1. rhombohedral C3Cr2NTi2(11-20) surface (#166), 5.9 Å thick: GGA-PBEsol workfunction 4.14 eV
2. tetragonal As2MnNiSr(100) surface (#119), 8.0 Å thick: r²SCAN (remark: doubtful) workfunction 3.73 eV
3. hexagonal Cu7Zn2(10-10) surface (#189), 18.0 Å thick: GAM workfunction 4.47 eV
4. tetragonal BaCa(100) surface (#129), 9.3 Å thick: r²SCAN workfunction 2.48 eV
5. tetragonal Pd3Pt4Ru(100) surface (#139), 5.8 Å thick: HSE workfunction 5.24 eV
6. La2CoAg (P21/m), (110) surface, 10.3 Å film: GGA-PBEsol workfunction 2.96 eV
7. monoclinic Pt5Sn(100) surface (#12), 12.5 Å thick: r²SCAN workfunction 5.02 eV
8. NbRhAl2, (110) film, about 8 Å thick (on the ordered crystal's own axes), with Ru for the outermost Al: HISS workfunction 4.66 eV
9. SrAu2Cu (R-3m), (10-10) surface, 5.1 Å film: r2SCAN+SOC workfunction 3.24 eV
10. hexagonal NbRu3(0001) surface (#194), 4.3 Å thick: rMS-RPBEl workfunction 4.49 eV
11. Pb4SnSe2Te3 (C2/m), (010) surface, 6.7 Å film: GGA-PBEsol workfunction 4.21 eV
12. BiIn2SbTe6, neutral indium-on-tellurium antisite (site 4 of 6) in a sheet, 20-atom simulation cell: r²SCAN (remark: doubtful) workfunction 4.83 eV
13. tetragonal Cu4RhZn5(110) surface (#123), 4.2 Å thick: r²SCAN workfunction 4.61 eV
14. orthorhombic CaNi2P4(010) surface (#70), 4.6 Å thick: optPBE-vdW workfunction 4.25 eV
15. orthorhombic AgAlZr(110) surface (#63), 9.1 Å thick: DFT-LDA workfunction 3.17 eV
16. MoPt2Si2Ge, (010) film, about 9 Å thick (on the ordered crystal's own axes): HSE12s workfunction 4.14 eV